triclinic MgGa₂Se₂Te₂ (space group P1) by r2SCAN meta-GGA -> hole effective mass (harmonic mean over directions) 0.632 m_e, isotropic shear modulus μ (Hill approximation) 18.61 GPa, modulus of elasticity (Hill average) 47.09 GPa, Voigt-Reuss-Hill Poisson ratio ν_VRH 0.265, speed of sound (longitudinal, polycrystalline) 3.516 km s⁻¹, speed of sound (shear waves, polycrystal) 1.988 km s⁻¹
MnHgTe2 (space group R-3m), Ga substituting for Hg, 1 in 7 by HSE06 hybrid DFT -> total magnetization of the cell 23.81 μ_B, maximum spin magnetic moment on a single atom 4.098 μ_B
Ruddlesden-Popper Ba₂SnO₄ by HSE06 hybrid DFT -> calculated widest band gap in the vicinity of the Fermi level 4.449 eV, calculated electronic gap between occupied and empty levels 4.449 eV
orthorhombic CsRbTe₃(110) slab (space group Cmc2₁), 6.8 Å thick film by TASK -> ionization potential (IP) 3.8 eV
cubic AgS₂(001) slab (space group Pa-3), 6.1 Å thick film by DFT (PBEsol) -> average DOS within approximately ±0.2 eV of the Fermi level 0.761 states/eV per atom
monoclinic CrRu₃Pt₂ (space group Pm) by r2SCAN meta-GGA -> V/N 14 Å³/atom
trigonal CoPtNi₂Si₅(11-20) slab (space group P3m1), 7.5 Å thick film by DFT-LDA -> average DOS within approximately ±0.2 eV of the Fermi level 0.484 states/eV per atom
monoclinic Ag₂Sn₃Se₈(110) slab (space group C2/m), 13.0 Å thick film by HSE06 hybrid DFT (remark: doubtful: it includes the strain energy of another functional's geometry) -> surface energy γ -0.2 J/m2
BiSb2Te3 (space group P-3m1), neutral Te vacancy (next to 3 Sb), 48-atom cell, from the pure elements by MACE-MPA-0 (machine-learned potential) (remark: doubtful: it includes the strain energy of another functional's geometry) -> formation energy E_f 1.2 eV
orthorhombic V₃Mo(001) slab (space group Cmcm), 4.3 Å thick film by DFT (PBEsol) -> average DOS within approximately ±0.2 eV of the Fermi level 1.546 states/eV per atom
rhombohedral K₅AuP₂ (space group R-3m) by PET-OMat-S (machine-learned potential) -> isotropic shear modulus μ (Hill approximation) 8.80 GPa, modulus of elasticity (Hill average) 22.96 GPa, elastic tensor component C11 35.10 GPa, elastic tensor component C12 17.40 GPa, elastic tensor component C13 6.19 GPa, elastic tensor component C33 46.84 GPa
ZrTiSnS6 (space group P3m1), Ta substituting for Ti, 1 in 4 by TASK (remark: doubtful) -> total magnetization of the cell 1 μ_B
tetragonal BaScAu(100) slab (space group P4/nmm), 14.5 Å thick film by BEEF-vdW -> average DOS within approximately ±0.2 eV of the Fermi level 1.514 states/eV per atom
GdFeO3-type BiMnO₃ by BEEF-vdW -> net magnetic moment μ 0.8 μB/atom; vs measured: BiMnO3 (phase not stated): saturation moment per atom 0.72 μB (bulk, low temperature, per perovskite unit cell)
tetragonal Ca₅Mg₄Al (space group P4/mmm), neutral Vac_Al center, pure-element reservoirs, 40-atom supercell by r2SCAN+D3(BJ) -> formation energy E_f 0.8 eV
Ga4SiGeTe2 (space group I-4) by HSE06 hybrid DFT -> V/N 26 Å³/atom